rhombohedral ZnSn2Bi (11-20) surface (R3m, rhombohedral), 8.7-Å-thick slab
functional: PBEsol
work function φ: 4.08 eV